First-principles data

HfSc2MnRu2 in #139 was studied in DFT-r2SCAN (remark: doubtful: it includes the strain energy of another functional's geometry), where its ΔH_mix relative to Sc3MnRu2 (P4/mmm) and Hf3MnRu2 (P4/mmm) equals 10.27 meV atom⁻¹.